Simulation summary

reaction Ru(Me-amd)2(CO)2* → Ru(Me-amd)2(CO)* + CO* on Ru(10-15) precovered with 1.8 Me-amd per nm², 1.69 nm² cell, Me-amd: N,N'-dimethylacetamidinate / RPBE//rev-vdW-DF2 (remark: it binds differently on the clean surface) / coverage-induced shift of the transition-state energy from its clean-surface value, both relative to the gas phase 3.09 eV